First-principles data

formula, space group, system, method, remark, result
(11-20)-oriented Fe2PtNi surface, R-3m, 6.5 Å film, HSE12s, doubtful: it includes the strain energy of another functional's geometry, surface energy 1.34 J/m2
ordered In0.5Al0.5N, R3m, "point defect C_N (next to 1 Al and 3 In), 1 in 16", DFT-PBEsol, -, substitution energy 3.56 eV